First-principles data

Crystal, Symmetry, Method, Remark, Energy of mixing from In6S7 and Al6S7 in the P21/m structure [meV/atom]
Al3In3S7, Pm, DFT-PBEsol, doubtful: the cell and its end members may not have kept one structure, -13.04